Computed values

Ti4N3 [C2/m] / isotropic Eliashberg theory in r2SCAN / r2SCAN superconducting transition temperature from isotropic Eliashberg theory 0.6 K